Pb4TeSe3, sheet by PBEsol (remark: doubtful: the cell and its end members may not have kept one structure) → energy of mixing from PbSe and PbTe as such sheets 18.34 meV/atom
Pb2TeSe, 2D sheet by PET-OMAD-S (machine-learned potential) (remark: doubtful: the cell and its end members may not have kept one structure) → energy of mixing from PbSe and PbTe as such sheets 18.46 meV/atom
Pb4Te3Se, 2D sheet by PBEsol (remark: doubtful: the cell and its end members may not have kept one structure) → energy of mixing from PbSe and PbTe as such sheets 14.71 meV/atom